formula; symmetry; case; method; remark; E_surf [J m-2]
FNa3Se (211); Pm-3m, #221; -; r2SCAN; -; 0.56
B3Ru8 (10-10); P63/mmc, #194; -; r2SCAN; -; 2.79
MgRhSb (110); F-43m, #216; -; r2SCAN+rVV10; -; 1.22
yttrium tungstate (Y2W3O12); P213, #198; (100) face; r2SCAN; -; 0.68
GeIr4Sb3 (012); P21/m, #11; -; r2SCAN; -; 0.99
Pt4Ge2SiB; P21; (10-1) surface; PBEsol; -; 1.11
MgZn2-type Os2Pr (10-10); -; -; r2SCAN+rVV10; -; 2.03
In2O6W (10-11); P321, #150; -; r2SCAN; may be polar; 1.49
Pd7GaAs2; I4/mmm; (101) surface; r2SCAN; -; 1.13
Ru4Sc3W (10-10); R-3m, #166; -; r2SCAN; -; 2.59
AlLi2O4Pr (001); I-42m, #121; -; LDA; -; 1.20
Bi8In3IrO28SbTa3 (010); P1, #1; -; r2SCAN; -; 0.94
Cu2Ni3Sc (221); Cmmm, #65; no spin; r2SCAN; -; 1.95
LiOs4Ta3 (100); I4/mmm, #139; -; r2SCAN; -; 3.11
AgMg8Cd7Te16; P1; (1-10) surface; r2SCAN; -; 0.29
Ag2BeSiSe4; I-4; (103) surface; r2SCAN; -; 0.45